- Cu (#225), interstitial H paired with Ag substituting for Cu, 4.00 Å pair in a 108-site cell, 1 host atom common to both first shells, H–Cu coordination number 6: DFT-r2SCAN (remark: not checked against measurements) binding energy (positive if they attract) -0.002 eV